DFT results

Task: estimate the r²SCAN result for a N<sub>Al</sub> center in wurtzite aluminium nitride in P6<sub>3</sub>mc (total magnetic moment 1 μB for q = +3 and 0 μB for q = +2, metastable configuration at q = +2) (remark: one charge would lose its carrier to a band; one vibration describes it poorly; such values missed their lab check).
Answer: accepting-mode phonon energy ħΩ for charge state +3, along the +3/+2 configuration coordinate 50 meV, Huang–Rhys factor for lattice relaxation after the charge-state change +3 → +2, evaluated in charge state +2 18, accepting-mode phonon energy ħΩ for charge state +2, along the +3/+2 configuration coordinate 56 meV and spectral width of the emission at T = 0 K (e⁻ capture, initial q = +3) 0.42 eV